First-principles data

Formula & System & Functional & Remark & Result \\
\hline
gaseous TiF4(PMe3) & name: tetrafluoro(trimethylphosphine)titanium & G0W0@ωB97X-D3(BJ)//ωB97X-D3(BJ) & not checked against measurements & binding energy of the occupied level numbered 7 from the HOMO, degenerate sets counted once 15.0 eV; binding energy of the occupied level numbered 8 from the HOMO, degenerate sets counted once 15.0 eV; binding energy of the occupied level numbered 9 from the HOMO, degenerate sets counted once 15.3 eV; binding energy of the occupied level numbered 10 from the HOMO, degenerate sets counted once 15.7 eV; binding energy of the occupied level numbered 11 from the HOMO, degenerate sets counted once 15.7 eV; binding energy of the occupied level numbered 12 from the HOMO, degenerate sets counted once 15.8 eV \\
gaseous Pt(OAc)2 & name: bis(acetato)platinum & G0W0@ωB97X-D3(BJ)//ωB97X-D3(BJ) & not checked against measurements & binding energy of the occupied level numbered 7 from the HOMO, degenerate sets counted once 12.0 eV; binding energy of the occupied level numbered 8 from the HOMO, degenerate sets counted once 12.3 eV; binding energy of the occupied level numbered 9 from the HOMO, degenerate sets counted once 12.7 eV; binding energy of the occupied level numbered 10 from the HOMO, degenerate sets counted once 13.5 eV; binding energy of the occupied level numbered 11 from the HOMO, degenerate sets counted once 14.4 eV; binding energy of the occupied level numbered 12 from the HOMO, degenerate sets counted once 14.8 eV \\
gaseous Co(SiCl3) & name: (trichlorosilyl)cobalt & G0W0@ωB97X-D3(BJ)//ωB97X-D3(BJ) & not checked against measurements & binding energy of the occupied level numbered 7 from the HOMO, degenerate sets counted once 11.0 eV; binding energy of the occupied level numbered 8 from the HOMO, degenerate sets counted once 11.1 eV; binding energy of the occupied level numbered 9 from the HOMO, degenerate sets counted once 11.3 eV; binding energy of the occupied level numbered 10 from the HOMO, degenerate sets counted once 11.3 eV; binding energy of the occupied level numbered 11 from the HOMO, degenerate sets counted once 12.0 eV; binding energy of the occupied level numbered 12 from the HOMO, degenerate sets counted once 12.0 eV \\
gaseous CH2FCN & name: fluoroacetonitrile & G0W0@ωB97X-D3(BJ)//ωB97X-D3(BJ) & - & binding energy of the occupied level numbered 7 from the HOMO, degenerate sets counted once 18.7 eV; binding energy of the occupied level numbered 8 from the HOMO, degenerate sets counted once 19.5 eV \\